formula  space group  case  theory  formation energy [eV/atom]
monoclinic Mg2PN3  Cc  -  r²SCAN  -1.04
cubic Ti-Ta compound TiTa3  Fm-3m  -  r²SCAN  0.06
Ba4Nb2O9  P-62m  -  r²SCAN  -3.13
rhombohedral PbMg7(CO3)8  R-3  nonmagnetic calculation  r2SCAN+U  -2.18